We ran r²SCAN on the 237Np Mössbauer spectrum of K2Rh2NpS6 in C2/m and found that its isomeric shift of Np referred to NpAl₂ is -5 mm/s.